Computed values

DFT (r2SCAN) gives Ca2YAgAu2In3 in Amm2 a width of hyperbolic range of 0.00 eV and a mean interband ε2 from 800 to 2500 nm of 33.
DFT (r2SCAN) predicts that NiPtSi in Pnma has a width of hyperbolic range of 0.00 eV and a mean interband ε2 from 800 to 2500 nm of 34.
DFT (r2SCAN) predicts that Ca2MgSnN in P4/mmm has a width of hyperbolic range of 0.54 eV and a mean interband ε2 from 800 to 2500 nm of 7.2.
DFT (r2SCAN) gives TiPd6In5 in Cmmm a width of hyperbolic range of 0.00 eV and a mean interband ε2 from 800 to 2500 nm of 42.
DFT (r2SCAN) gives NiRh3 in Pmmm a width of hyperbolic range of 0.00 eV and a mean interband ε2 from 800 to 2500 nm of 92.
DFT (r2SCAN) gives Mg12InGa6 in R-3 a width of hyperbolic range of 0.00 eV and a mean interband ε2 from 800 to 2500 nm of 92.
DFT (r2SCAN) predicts that BaPt3AuGa in P-6m2 has a width of hyperbolic range of 0.00 eV and a mean interband ε2 from 800 to 2500 nm of 30.
DFT (r2SCAN) gives KPt6AgB2 in P6/mmm a width of hyperbolic range of 0.00 eV and a mean interband ε2 from 800 to 2500 nm of 29.
DFT (r2SCAN) predicts that Sr5In6 in P-6m2 has a width of hyperbolic range of 0.00 eV and a mean interband ε2 from 800 to 2500 nm of 37.
DFT (r2SCAN) gives Sr2Pt4InSb3 in P-4m2 a width of hyperbolic range of 0.00 eV and a mean interband ε2 from 800 to 2500 nm of 26.
DFT (r2SCAN) gives Pd7SbAs2 in I4/mmm a width of hyperbolic range of 0.08 eV and a mean interband ε2 from 800 to 2500 nm of 42.
DFT (r2SCAN) gives Zn8Al in I4/mmm a width of hyperbolic range of 0.00 eV and a mean interband ε2 from 800 to 2500 nm of 35.
DFT (r2SCAN) predicts that YAu2Zn4 in Cmmm has a width of hyperbolic range of 0.00 eV and a mean interband ε2 from 800 to 2500 nm of 36.
DFT (r2SCAN) gives LaPd5As2 in Immm a width of hyperbolic range of 0.00 eV and a mean interband ε2 from 800 to 2500 nm of 31.
DFT (r2SCAN) gives Zr2TiAgO in P4/mmm a width of hyperbolic range of 0.00 eV and a mean interband ε2 from 800 to 2500 nm of 36.
DFT (r2SCAN) predicts that TaVNiPt in Pmmm has a width of hyperbolic range of 0.00 eV and a mean interband ε2 from 800 to 2500 nm of 43.
DFT (r2SCAN) gives Ca3Zn9Ge2 in Immm a width of hyperbolic range of 0.00 eV and a mean interband ε2 from 800 to 2500 nm of 48.
DFT (r2SCAN) predicts that Mg6AgAu in P-6m2 has a width of hyperbolic range of 0.00 eV and a mean interband ε2 from 800 to 2500 nm of 41.
DFT (r2SCAN) predicts that KNi2In9 in P6/mmm has a width of hyperbolic range of 0.00 eV and a mean interband ε2 from 800 to 2500 nm of 51.
DFT (r2SCAN) predicts that In6Sn in R-3 has a width of hyperbolic range of 0.00 eV and a mean interband ε2 from 800 to 2500 nm of 52.
r2SCAN+rVV10 predicts that Ca5Sb3O in I4/mcm has a width of hyperbolic range of 0.53 eV and a mean interband ε2 from 800 to 2500 nm of 1.3.
DFT (r2SCAN) gives GdHg3 in P63/mmc a width of hyperbolic range of 0.00 eV and a mean interband ε2 from 800 to 2500 nm of 49.
DFT (r2SCAN) gives LaMgAg4Al2 in R-3m a width of hyperbolic range of 0.00 eV and a mean interband ε2 from 800 to 2500 nm of 40.
DFT (r2SCAN) gives MoRhP in P-62m a width of hyperbolic range of 0.00 eV and a mean interband ε2 from 800 to 2500 nm of 38.
DFT (r2SCAN) gives Eu2O2Te in I4/mmm a width of hyperbolic range of 0.61 eV and a mean interband ε2 from 800 to 2500 nm of 5.8.
DFT (r2SCAN) gives Sc4Pt3 in R-3 a width of hyperbolic range of 0.00 eV and a mean interband ε2 from 800 to 2500 nm of 46.
DFT (r2SCAN) predicts that Pd12GaSb3 in P4/mmm has a width of hyperbolic range of 0.00 eV and a mean interband ε2 from 800 to 2500 nm of 34.
DFT (r2SCAN) predicts that Sc4RhPd2In in R-3m has a width of hyperbolic range of 0.00 eV and a mean interband ε2 from 800 to 2500 nm of 36.
DFT (r2SCAN) predicts that Mg4Ni3Sn8 in P-4m2 has a width of hyperbolic range of 0.00 eV and a mean interband ε2 from 800 to 2500 nm of 53.
DFT (r2SCAN) predicts that LaAu3Zn4 in P4/mmm has a width of hyperbolic range of 0.00 eV and a mean interband ε2 from 800 to 2500 nm of 52.
DFT (r2SCAN) gives Mo2AlC MAX phase a width of hyperbolic range of 0.00 eV and a mean interband ε2 from 800 to 2500 nm of 24.
DFT (r2SCAN) predicts that InGa4Al in C2/m has a width of hyperbolic range of 0.00 eV and a mean interband ε2 from 800 to 2500 nm of 89.